Computed values

Crystal  Symmetry  System  Theory  Remark  Average volume per atom [Å³ per atom]
ordered MgScMo0.5W0.5O4  C2/m  -1.5% uniaxial strain parallel to [010]  GGA-PBEsol  not the ground state  11.3